According to vdW-DF-cx, Pb5Se5Te (C2/m) has a density of states within about 0.4 eV of the Fermi energy of 0.625 states/eV per atom.

At the SCAN+rVV10 level, AgSn2Se3 (C2/m) (ordered variant in C2/m) shows a density of states within about 0.4 eV of the Fermi energy of 0.356 states/eV per atom.

At the BEEF-vdW level, Nb3SnS6 (P6322) shows a density of states within about 0.4 eV of the Fermi energy of 0.369 states/eV per atom.

According to DFT (PBEsol), BaMgAgGa2 (F222) has a density of states within about 0.4 eV of the Fermi energy of 0.565 states/eV per atom.

According to DFT (PBEsol), Ti5Mo3C2N2 (C2) has a density of states within about 0.4 eV of the Fermi energy of 0.648 states/eV per atom.

According to rVV10, ordered SnS1.75Te0.25 (P3m1) (remark: doubtful: the cells may differ in a second way, such as a distortion that only some of them made, so their differences needn't come from the stated change) has a density of states within about 0.4 eV of the Fermi energy of 0.394 states/eV per atom.

According to DFT (PBEsol), SrCoPdO6 (P-31m) (-1% uniaxial strain along [0001]) (remark: doubtful: two programs disagree under PBEsol) has a density of states within about 0.4 eV of the Fermi energy of 0.689 states/eV per atom and a spin polarization ratio near the Fermi energy of -18.44 %.

At the HSE06 hybrid DFT level, Cd5NiO6 (P31m) (remark: doubtful: the run may have ended in a false, metastable or unconverged electronic or spin state) shows a density of states within about 0.4 eV of the Fermi energy of 0.162 states/eV per atom, a spin polarization ratio near the Fermi energy of -77.42 % and a largest single-site spin moment (m_max) of 1.799 Bohr magnetons.

According to HSE06 hybrid DFT, MnV5B8 (C2) (-0.5% equibiaxial strain in (100)) has a density of states within about 0.4 eV of the Fermi energy of 0.238 states/eV per atom, a spin polarization ratio near the Fermi energy of -0.06 % and a largest single-site spin moment (m_max) of 2.986 Bohr magnetons.

According to SOGGA, NaCuFeTeSe (P3m1) has a density of states within about 0.4 eV of the Fermi energy of 0.731 states/eV per atom, a spin polarization ratio near the Fermi energy of -63.67 % and a largest single-site spin moment (m_max) of 3.150 Bohr magnetons.

According to DFT (PBEsol), Ti3V3MoMn (R-3) has a density of states within about 0.4 eV of the Fermi energy of 1.166 states/eV per atom, a modulus of rigidity (Hill average) of 19.49 GPa, an E_VRH of 56.31 GPa, an elastic modulus C11 of 198.7 GPa, an elastic modulus C12 of 190.8 GPa and an elastic modulus C13 of 134.7 GPa.

At the HSEsol level, Gd2HgPtAl8Ge4 (C2/m) shows a density of states within about 0.4 eV of the Fermi energy of 0.184 states/eV per atom, a spin polarization ratio near the Fermi energy of 10.21 % and a largest single-site spin moment (m_max) of 7.117 Bohr magnetons.

At the LAK level, Ta2Co3NiSi6 (R3m) shows a density of states within about 0.4 eV of the Fermi energy of 0.312 states/eV per atom.

According to AM05, Pu2C3-type diyttrium tricarbide (at 16 GPa) has a density of states within about 0.4 eV of the Fermi energy of 0.336 states/eV per atom.

At the r2SCAN+D4 level, BaLa5Te8 (I-4) shows a density of states within about 0.4 eV of the Fermi energy of 0.706 states/eV per atom.

According to rMS-RPBEl, NbTeSe (P-3m1) has a density of states within about 0.4 eV of the Fermi energy of 0.590 states/eV per atom.